{"formula": "Heusler MnPd2Ge", "sg": "Fm-3m", "xc": "DFT (PBEsol)", "min. optical phonon freq. at Γ (imag. as negative) [cm⁻¹]": 104.4}
{"formula": "ordered Zr0.25Ti0.75Si", "sg": "No. 6", "xc": "PET-OMat-S (machine-learned potential)", "min. optical phonon freq. at Γ (imag. as negative) [cm⁻¹]": 158.7}
{"formula": "KLaHf2O6", "sg": "No. 123", "xc": "DFT (PBEsol)", "min. optical phonon freq. at Γ (imag. as negative) [cm⁻¹]": -59.92}
{"formula": "NiCoF2Cl2", "sg": "No. 65", "xc": "DFT (PBEsol)", "min. optical phonon freq. at Γ (imag. as negative) [cm⁻¹]": 113.7}
{"formula": "AgO", "sg": "No. 131", "xc": "PET-OMAD-S (machine-learned potential)", "min. optical phonon freq. at Γ (imag. as negative) [cm⁻¹]": 113.9}
{"formula": "CuInSe2", "sg": "No. 115", "case": "+2% biaxial strain in (001), no Poisson relaxation", "xc": "DFT (r2SCAN)", "min. optical phonon freq. at Γ (imag. as negative) [cm⁻¹]": 47.79}
{"formula": "MoRu11", "sg": "No. 155", "xc": "PET-OMAD-S (machine-learned potential)", "min. optical phonon freq. at Γ (imag. as negative) [cm⁻¹]": 135.1}
{"formula": "InGaN2", "sg": "P3m1", "xc": "PET-MAD-S 1.6 (machine-learned potential)", "min. optical phonon freq. at Γ (imag. as negative) [cm⁻¹]": 111.2}
{"formula": "rutile GeO2", "sg": "P42/mnm", "case": "-1.6% uniaxial strain along [100]", "xc": "DFT (PBE)", "min. optical phonon freq. at Γ (imag. as negative) [cm⁻¹]": 153.3}
{"formula": "β-tin Ge", "xc": "DFT (PBEsol)", "min. optical phonon freq. at Γ (imag. as negative) [cm⁻¹]": 72.88}
{"formula": "VNbCP", "sg": "No. 160", "xc": "PET-OMAD-S (machine-learned potential)", "min. optical phonon freq. at Γ (imag. as negative) [cm⁻¹]": 207.8}
{"formula": "ZnCdO2", "sg": "P4/mmm", "xc": "DFT (r2SCAN)", "min. optical phonon freq. at Γ (imag. as negative) [cm⁻¹]": -100.8}